DFT results

r²SCAN+rVV10 gives C8H6AgN3O2 (#14) an average Bader charge of Ag of 0.65 e, an average Bader charge of C of 0.36 e, an average Bader charge of O of -1.25 e, an average Bader charge of N of -0.53 e and an average Bader charge of H of 0.10 e. DFT-r2SCAN gives La6ScMg5 (Cmmm) an average Bader charge of La of 0.58 e, an average Bader charge of Sc of -0.85 e and an average Bader charge of Mg of -0.53 e. DFT-r2SCAN predicts that Y2Cu3AuGa4 (#115) has an average Bader charge of Y of 1.74 e, an average Bader charge of Cu of -0.58 e, an average Bader charge of Au of -1.14 e and an average Bader charge of Ga of -0.15 e. DFT-r2SCAN predicts that PbZrO3 (I4/mcm) has an average Bader charge of Pb of 1.40 e, an average Bader charge of Zr of 2.67 e and an average Bader charge of O of -1.36 e. r²SCAN+rVV10 predicts that CsZnI3 (Cmc21) has an average Bader charge of Cs of 0.84 e, an average Bader charge of Zn of 0.80 e and an average Bader charge of I of -0.55 e. DFT-r2SCAN predicts that NiZn2Al (P63/mmc) has an average Bader charge of Ni of -1.63 e, an average Bader charge of Zn of 0.03 e and an average Bader charge of Al of 1.57 e. DFT-r2SCAN gives Sc3MnCu2 (#123) an average Bader charge of Sc of 1.43 e, an average Bader charge of Mn of -1.23 e and an average Bader charge of Cu of -1.54 e. r²SCAN+U+rVV10 predicts that Na3VCl6 (#5) has an average Bader charge of Na of 0.88 e, an average Bader charge of V of 1.80 e and an average Bader charge of Cl of -0.74 e. r²SCAN+rVV10 predicts that Ag2AuAsTe4 (#10) has an average Bader charge of Ag of 0.16 e, an average Bader charge of Au of -0.23 e, an average Bader charge of As of 0.20 e and an average Bader charge of Te of -0.07 e. r²SCAN+U gives EuCrF5 (#14) an average Bader charge of Eu of 1.95 e, an average Bader charge of Cr of 1.94 e and an average Bader charge of F of -0.78 e. DFT-r2SCAN predicts that Ca3V2O3S4 (P63) has an average Bader charge of Ca of 1.59 e, an average Bader charge of V of 1.81 e, an average Bader charge of O of -1.14 e and an average Bader charge of S of -1.24 e. r²SCAN+rVV10 gives C4H8CdF4MoN2O4 (P3221) an average Bader charge of F of -0.73 e.